orthorhombic BaSi2O5(100) with a cubic ZnS(111)A overlayer by r2SCAN+rVV10 → work of separation 0.490 J/m², shortest distance across 2.01 Å, interface dipole 2.21 eV
Zr3Ta2SiB8 in P-6m2, (10-13) surface by r²SCAN → surface energy 2.97 J/m2
NaCl-type LiH(100) with a hexagonal WC(10-10) overlayer, lattice match 2 by r2SCAN+rVV10 (remark: this method failed a lab check: work of separation) → work of separation 1.32 J/m²
CdSeTe (Te content 68.75%)/AlSb heterojunction (substrate: CdSe0.6875Te0.3125(110)) by HSE06+SOC (remark: this method failed a lab check: barrier for electrons) → electron barrier from the first layer into the second 0.878 eV
Sb2Te3 monolayer/NiTe2 by r2SCAN+rVV10 with HSE06 band edges (remark: this method failed a lab check: a barrier's change between two contacts, against spectra) → electron barrier 0.0687 eV, hole barrier 0.665 eV
rock-salt MgO(100) with a hexagonal Ho(0001) overlayer by r2SCAN+rVV10 (remark: this method failed a lab check: work of separation) → work of separation 1.01 J/m²
Y3C5 in P4/mmm by r²SCAN → volume 15.0 Å³/atom
Ge2N4Zr in #164 by r²SCAN → bulk modulus 99 GPa